Crystal	Symmetry	Functional	Result
intermetallic SrAgSn<sub>3</sub>	Cmcm	r2SCAN	Sr-site V<sub>zz</sub> 0.79 ×10²¹ V/m²; asymmetry parameter η of the Sr EFG tensor 0.68; modulus of the strontium nuclear quadrupole coupling e²Qq/h 5.79 MHz; highest-frequency Sr NQR line 0.928 MHz; Ag-site V<sub>zz</sub> -3.65 ×10²¹ V/m²; asymmetry parameter η of the Ag EFG tensor 0.16
BiCmV2O8	I-4m2	r2SCAN	⟨V<sub>Bader</sub>⟩(Bi) 16.2 Å³; average Bader volume of Cm 16.4 Å³; ⟨V<sub>Bader</sub>⟩(V) 7.5 Å³; ⟨V<sub>Bader</sub>⟩(O) 15.5 Å³
intermetallic SrRhAl<sub>4</sub>	Pmma	r2SCAN	L* value 79; a* value 1; yellowness (b*) -1; colour coordinate C* (CIELAB) 2
intermetallic V<sub>4</sub>Mn<sub>5</sub>Ru	P4/mmm	r²SCAN with spin–orbit coupling	magnetocrystalline anisotropy constant 1.48 MJ/m³; MCA energy 0.14 meV per magnetic atom; magnetocrystalline anisotropy field μ₀H_A 10 T; κ (magnetic hardness) 3.81; theoretical (BH)_max 25 kJ/m³; total spin magnetisation (μ₀M_spin) 0.36 T
intermetallic Mg<sub>5</sub>ZnGa<sub>6</sub>	Immm	r2SCAN	⟨V<sub>Bader</sub>⟩(Mg) 6.5 Å³; ⟨V<sub>Bader</sub>⟩(Zn) 19.1 Å³; ⟨V<sub>Bader</sub>⟩(Ga) 27.3 Å³
CsNa2Sn2Cl7	Imm2	r²SCAN+rVV10	formation energy from the elements -1.71 eV per atom
intermetallic YMg<sub>14</sub>Al	Amm2	r2SCAN	Re(ε) at 633 nm -26; ε″(633 nm) 15
ThAu	Cmcm	r2SCAN	⟨V<sub>Bader</sub>⟩(Th) 25.0 Å³; ⟨V<sub>Bader</sub>⟩(Au) 27.7 Å³
NaInZrBr<sub>6</sub> (sodium indium zirconium bromide)	P-31c	r²SCAN+rVV10	Br-site V<sub>zz</sub> 14.6 ×10²¹ V/m²; asymmetry parameter η of the Br EFG tensor 0.38; modulus of the bromine nuclear quadrupole coupling e²Qq/h 109 MHz; highest-frequency Br NQR line 56.0 MHz
Na<sub>3</sub>Cr<sub>2</sub>PaSe<sub>6</sub> (sodium chromium protactinium selenide)	C2/m	r2SCAN	minimum chromium–selenium bond distance d<sub>min</sub> 2.68 angstrom; minimum protactinium–selenium bond distance d<sub>min</sub> 2.80 angstrom; minimum sodium–selenium bond distance d<sub>min</sub> 2.91 angstrom
Li2CaCu2As2	R-3m	r2SCAN	minimum copper–arsenic bond distance d<sub>min</sub> 2.40 angstrom; minimum lithium–copper bond distance d<sub>min</sub> 2.65 angstrom; minimum calcium–arsenic bond distance d<sub>min</sub> 3.11 angstrom
intermetallic Ca<sub>2</sub>Au<sub>3</sub>GaAl<sub>4</sub>	P-4m2	r2SCAN	shear elastic modulus 25.3 GPa; elastic modulus (E) 69.0 GPa; Poisson ratio (ν) 0.36; mass density 7.05 g/cm^3; bulk modulus −V(∂P/∂V) 83.7 GPa; universal anisotropy 0.30
K<sub>2</sub>Cu<sub>3</sub>PdF<sub>12</sub> (potassium copper palladium fluoride)	C2	r2SCAN	conduction-band effective mass along the bc-plane normal 5.7 m_e; effective electron mass in the b direction 9.0 m_e; conduction-band effective mass along c 18 m_e
ZnMnN (zinc manganese nitride)	Cm	r2SCAN	occupation n_3d per Zn atom 9.9; occupied Zn 3d band center relative to the Fermi level -7.43 eV; occupation n_3d per Mn atom 5.5; occupied Mn 3d band center relative to the Fermi level -3.10 eV; occupation n_2p per N atom 4.3; occupied N 2p band center relative to the Fermi level -4.54 eV
CeZnB<sub>5</sub>O<sub>10</sub>	P2<sub>1</sub>/c	r²SCAN+U shifted to the HSE06 gap	refractive index for 589 nm light polarised at an angle of 11° to the a-axis 1.69; refractive index n<sub>b</sub> at 589 nm 1.72; RI at 589 nm (53° from the c axis) 1.72
CsTbCdTe3	Cmcm	r²SCAN+rVV10	⟨V<sub>Bader</sub>⟩(Cs) 39.3 Å³; ⟨V<sub>Bader</sub>⟩(Tb) 18.4 Å³; ⟨V<sub>Bader</sub>⟩(Cd) 22.1 Å³; ⟨V<sub>Bader</sub>⟩(Te) 47.3 Å³
YbCu<sub>2</sub>Si<sub>2</sub> (ytterbium copper silicide)	I4/mmm	r2SCAN	free-carrier plasma energy without interband screening 4.67 eV; lowest principal unscreened plasma frequency 4.41 eV; ħω of the lowest plasmon 16.68 eV; negative of the ratio of the real to the imaginary part of the permittivity at 633 nm 0.02; absorptance averaged over the solar spectrum in the opaque limit 43 %; T<sub>lum</sub> (film thickness 10 nm) 38 %
WPt8Zn2	C2/m	r2SCAN	interband ε<sub>2</sub> at 0.5 eV 109; interband ε<sub>2</sub> at 0.75 eV 61; interband ε<sub>2</sub> at 1 eV 46; interband ε<sub>2</sub> at 1.25 eV 38; interband ε<sub>2</sub> at 1.5 eV 37; interband ε<sub>2</sub> at 2 eV 40
Cs<sub>4</sub>PbO<sub>3</sub> (cesium lead oxide)	P2<sub>1</sub>	r²SCAN+rVV10	energy spacing of the two uppermost valence bands 0.00 eV
ZrFeRuSn	F-43m	r2SCAN	volume scaling exponent of the magnetic moment 1.92; bulk modulus −V(∂P/∂V) 150 GPa
ZrNiAs<sub>2</sub> (zirconium nickel arsenide)	P4/nmm	r2SCAN	reflectance at 450 nm 58 %; reflectance at 550 nm 58 %; reflectance at 633 nm 59 %; reflectance at 650 nm 59 %
CsBe<sub>4</sub>(BO<sub>3</sub>)<sub>3</sub>	Pnma	r2SCAN	average electron effective mass 0.61 m_e
Ce<sub>4</sub>AsTe<sub>3</sub>	I4/mmm	r²SCAN+rVV10	magnitude of the Ce spin magnetic moment with spin-orbit coupling 1.06 μ_B; net μ<sub>spin</sub> (SOC) 0.26 μB per formula unit
intermetallic Mn<sub>2</sub>Ni<sub>9</sub>Zn	P4/mmm	r2SCAN	elastic modulus c<sub>11</sub> 259 GPa; elastic modulus c<sub>12</sub> 155 GPa; elastic modulus c<sub>13</sub> 158 GPa; elastic modulus c<sub>33</sub> 249 GPa; elastic modulus c<sub>44</sub> 139 GPa; elastic modulus c<sub>66</sub> 137 GPa